Calculated properties

At the HSE06 + spin-orbit coupling level, Zn0.125Cd0.875Se0.625Te0.375/MgTe, coherently strained to (001)-oriented MgTe shows an electron barrier from the first layer into the second of 1.515 eV, a hole barrier from the first layer into the second of 0.444 eV, a calculated first layer's gap of 1.044 eV and a calculated second layer's gap of 3.003 eV.
At the r2SCAN+rVV10 level, ferroelectric orthorhombic ZrO2 (100) covered by TiSi2 (010) [Cmcm] (remark: this method failed a lab check: work of separation) shows a work of separation of 2.49 J/m².
According to r2SCAN+rVV10, Pm-3m RuAl(100) on Cmc21 Sr2Nb2O7(010) (remark: this method failed a lab check: work of separation) has a work of separation of 1.77 J/m².
According to r2SCAN+rVV10, the GaP (110)/Ge (110) interface has a valence offset (film less substrate) of -1.03 eV. Experiment gives the interface of Ge with GaP a valence band offset of 0.8 eV (in size, (110) face, amorphous Ge on GaP(110), photoemission).
At the r2SCAN+rVV10 level, Cu2CdSiSe4 (010) covered by HoAs (100) (remark: this method failed a lab check: work of separation) shows a work of separation of 0.56 J/m².
According to DFT (r2SCAN), a film of Pt2Sn3 on Si (111) has an interface energy of 0.54 J/m².
According to dielectric-dependent PBE0, the a-Al0.8Ga0.2O1.5/GaN interface (remark: a learned potential made the glass) has a calculated insulator gap of 6.601 eV.
According to r2SCAN+rVV10, Mo (110) deposited on TiAl-ended Ti3AlN (001) has a spacing of 2.21 Å.
According to r2SCAN+rVV10, NiSi2 (111) covered by hexagonal Si3N4 (0001) (remark: an idealized interface; this method failed its lab check) has an inverse interface capacitance with relaxed ions of 1.0 m²/F and an added equivalent oxide thickness with relaxed ions of 0.3 Å.
At the r2SCAN+rVV10 with HSE06 band edges level, the Cr2O3 (01-12)/MnS (100) interface shows a valence offset (film less substrate) of -1.36 eV and a conduction offset (film less substrate) of 0.37 eV.
According to r2SCAN+rVV10 with HSE06 band edges, Fm-3m Rh(110) on P-3m1 SnSe2(0001) (remark: this method failed a lab check: a barrier's change between two metals on one substrate) has an electron barrier of 0.16 eV and a hole barrier of 1.11 eV.
According to r2SCAN+rVV10 with HSE06 band edges, Cmcm SnSe(010) on Pnma LaYO3(001) has a valence offset (film less substrate) of 2.83 eV and a conduction offset (film less substrate) of -3.03 eV.
According to r2SCAN+rVV10 with HSE06 band edges, 1L-WSi2N4 on a Mg (0001) electrode (remark: this method failed a lab check: a barrier's change between two contacts, against spectra) has an electron barrier of 0.737 eV and a hole barrier of 1.957 eV.
According to DFT (r2SCAN), a film of α-FeSi2 on Si (111), with interfacial Mg has an interface energy of 1.25 J/m².
At the DFT (r2SCAN) level, α-FeSi2 on CdZnTe2(110) shows an interface energy of 1.72 J/m².
According to r2SCAN+rVV10 with HSE06 band edges, the CaSO4 (001)/AlP (110) interface has a valence offset (film less substrate) of -3.24 eV and a conduction offset (film less substrate) of 2.71 eV.
At the r2SCAN+rVV10 level, Al3Sc (111) deposited on AlF3 (10−10) (remark: this method failed a lab check: a work of adhesion's change between two substrates) shows a work of separation of 0.80 J/m², a work of adhesion (at most twice the metal's surface energy) of 0.80 J/m² and a contact angle of 118 degrees.
At the dielectric-dependent PBE0 level, the a-B0.8P0.2O1.7/1L-WS2 interface (remark: a learned potential made the glass; this method failed its lab check) shows a calculated insulator gap of 9.999 eV.
At the r2SCAN+rVV10 level, Fm-3m CaF2(111) on Cmcm InVO4(010) shows a work of separation of 0.68 J/m², a shortest distance across of 2.07 Å and an interface dipole of -1.49 eV.
At the hybrid DFT (HSE06) level, B replacing Al or Ga at the interface of Al0.5Ga0.5As grown on GaAs(001) (1.56×10¹⁴ atoms/cm²) shows a segregation energy (from the interior of GaAs) of 0.00 eV, a segregation energy (from the interior of Al0.5Ga0.5As) of -0.04 eV, a partition energy (inside Al0.5Ga0.5As less inside GaAs) of 0.04 eV and a shift of the band offsets (Al0.5Ga0.5As less GaAs) of 0.00 eV.
According to r2SCAN+rVV10 with HSE06 band edges, the AlGaAs2 (100) [zincblende (110)]/Cu2SnS3 (010) interface has a valence offset (film less substrate) of -0.07 eV and a conduction offset (film less substrate) of 1.08 eV.
According to r2SCAN+rVV10 with dielectric-dependent hybrid r2SCAN band edges, the Si3Ge (112) [diamond structure (110)]/AlInP2 (112) [zincblende (110)] interface (remark: not checked against measurements) has a valence offset (film less substrate) of 0.83 eV and a conduction offset (film less substrate) of -0.75 eV.
According to r2SCAN+rVV10, AlNbO4 (110) covered by RuO2 (110) has a shortest distance across of 1.96 Å and an interface dipole of -0.53 eV.
At the r2SCAN+rVV10 level, GeSb2Te4 (0001) covered by SrGa4 (101) (remark: this method failed a lab check: work of separation) shows a work of separation of 0.88 J/m².
According to r2SCAN+rVV10, AlInAs2 (001) [zincblende (100)] covered by Ir (100) (remark: this method failed a lab check: work of separation) has a work of separation of 2.77 J/m².
According to hybrid DFT (HSE06), interstitial H at the NiSi(212)/Si(001) interface (1.69×10¹⁴ atoms/cm²) (remark: a nearly equal site gives another shift; the contact is strongly strained; an idealized interface; the same calculation in r2SCAN failed its lab check) has an energy relative to the main interface site (as an interstitial, in the interior of Si) of 1.62 eV, an energy relative to the main interface site (as an interstitial, in the interface) of 0.00 eV and an energy relative to the main interface site (as an interstitial, in the interior of NiSi) of 0.78 eV.
At the HSE06 + spin-orbit coupling level, InP0.6875Sb0.3125/GaSb on GaSb(110) shows a hole barrier from the first layer into the second of -0.481 eV and a calculated second layer's gap of 0.593 eV.
According to r2SCAN with HSE06 band edges, crystalline MoNbC2 on amorphous ZrO2 with 4.5 O/nm² between them (remark: a learned potential made the glass; doubtful) has a hole barrier of 3.96 eV.
According to r2SCAN+rVV10, AlB2-type YSi2 (10-10) covered by ScB2 (10-11) has a work of separation of 2.64 J/m², a shortest distance across of 1.99 Å and a contact potential of -0.79 eV.
According to HSE06 + spin-orbit coupling, GaP0.5As0.5/AlAs, coherently strained to (001)-oriented GaAs has an electron barrier from the first layer into the second of -0.198 eV, a hole barrier from the first layer into the second of 0.435 eV, a calculated first layer's gap of 1.734 eV and a calculated second layer's gap of 1.971 eV.
According to r2SCAN+rVV10, Nb3Se4 (10-10) covered by Mo5Si3 (101) has a work of separation of 2.23 J/m², a shortest distance across of 2.46 Å and a contact potential of 0.61 eV.
At the r2SCAN+rVV10 with HSE06 band edges level, Pd(111) on ZnTiO3(10−14) (ilmenite structure) shows an electron barrier of 1.90 eV.